DFT results

BaSrCa₂Sb₂O [No. 107] (under biaxial strain of -3.6% in the (001) plane) was studied in PBEsol0, where its computed band-gap energy equals 1.65 eV.
BaCa2PSb [P4mm] was studied in r2SCAN meta-GGA, where its cell volume per atom equals 38.3 Å³ per atom.
Within rMS-RPBEl, Pt₂Si [No. 139] (+2% uniaxial deformation along [001]) is found to have a density of states N(E) averaged over approximately EF ± 0.2 eV of 0.243 states/eV per atom, an average Fermi velocity of 10.92 10⁵ m/s, a directionally averaged bare plasma frequency of 7.331 eV, an intraband plasma energy for polarisation parallel to the basal plane of 6.125 eV, a Drude plasma energy ħω_p along the c axis of 9.283 eV and a bulk resistivity × MFP, directional mean of 10.99 10⁻¹⁶ Ω m².
TaNb2C2 [Immm] was studied in DFT (PBEsol), where its density of states N(E) averaged over approximately EF ± 0.2 eV equals 0.360 states/eV per atom, its shear modulus (VRH average) equals 144.8 GPa, its modulus of elasticity (Hill average) equals 363.8 GPa, its directionally averaged bare plasma frequency equals 4.499 eV, its bulk resistivity × MFP, directional mean equals 13.94 10⁻¹⁶ Ω m² and its isotropic Poisson ratio (VRH) equals 0.257.
Within optB86b-vdW, CaCuPtSi₂ [No. 119] is found to have a density of states N(E) averaged over approximately EF ± 0.2 eV of 0.450 states/eV per atom.
Within TPSS, B5N2P2As [I-4m2] (-2% uniaxial strain along [001]) is found to have a computed direct band gap of 0.150 eV.
Li₄SrSb₂ [No. 166] was studied in HSE06 hybrid DFT, where its cell volume per atom equals 23.0 Å³ per atom.
Al₃BN₂P₂ [No. 115] was studied in DFT-LDA, where its formation enthalpy equals -0.90 eV/atom.